{"formula": "trinickel aluminide (Ni3Al)", "sg": "Pm-3m", "case": "I interstitial (I_i), another low site, I takes a site of Al and pushes that atom out, I next to 11 Ni, one Al atom moved from its own site to a site of Ni, host Ni displaced off the lattice sites, 0.32 Å from the nearest ideal Al site", "xc": "r²SCAN", "remark": "run without spin, though r2SCAN would give the crystal moments", "minimum I-Ni distance [Å]": 2.28, "d(I–nearest vacant Ni site) [Å]": 2.8}